DFT results

With LAK, we obtain for Ni3Co3Pt2 [P4mm, #99] a net magnetization of 1.15 μB/atom.
Calculations on BiNaTe2 [R-3m, #166] with HSE06@PBE yield a theoretical energy gap of 1.56 eV.